Computed values

compound, case, theory, remark, result
bare AlN(0001)-2×2 surface with Al adatoms, "neutral Sc atom on Al's site, 1.00 nm² cell", r2SCAN+rVV10, this method missed its lab check, segregation energy from the fifth atomic layer to the top atomic layer (a site that bears an adatom) (negative if favourable) -0.47 eV; segregation energy from the fifth atomic layer to the top atomic layer (a threefold site) (negative if favourable) -1.78 eV; segregation energy from the fifth atomic layer to the third atomic layer (negative if favourable) -0.05 eV
bare GaN(0001̄)-2×2 surface with Ga adatoms, "neutral Sb atom on N's site, 1.05 nm² cell", RPBE//r2SCAN+rVV10, r2SCAN+rVV10 missed its lab check, segregation energy from the fifth atomic layer to the top atomic layer (a site that bears an adatom) (negative if favourable) -4.84 eV; segregation energy from the fifth atomic layer to the top atomic layer (a threefold site) (negative if favourable) -4.44 eV; segregation energy from the fifth atomic layer to the third atomic layer (negative if favourable) -2.49 eV
H-covered AlN(0001)-2×2 with N adatoms, "neutral B atom on Al's site, 1.00 nm² cell", ωB97M-V//r2SCAN+rVV10, r2SCAN+rVV10 missed its lab check; includes a rearrangement of the surface; the dopant has lost some of that site's bonds, segregation energy from the fifth atomic layer to the top atomic layer (a site that bears an adatom) (negative if favourable) -0.12 eV; segregation energy from the fifth atomic layer to the third atomic layer (negative if favourable) -0.24 eV